Simulation summary

r2SCAN meta-GGA run on tetragonal AlSbO4 in I4_1md (remark: signs depend on the cell's orientation) finished: piezoelectric strain coefficient (d15) = -0.3 pC/N, piezoelectric strain coefficient (d31) = 0.1 pC/N, piezoelectric strain coefficient (d33) = -0.1 pC/N
r2SCAN meta-GGA run on monoclinic CaY2IrO6 in P2_1/c (remark: has imaginary modes; without LO-TO splitting) finished: highest zone-center phonon frequency = 671 cm-1